With RPBE, we obtain for interstitial C at the Σ27 35.4° asymmetric GB (1 -4 1)/(-11 -4 5) in fcc Cu (site ranked 35 of 65 from the most stable by a learned potential, 1.23 solute atoms per nm²) (remark: not checked against measurements) a solute segregation energy with respect to the most stable solute site in bulk Cu (negative for attraction) of -0.36 eV.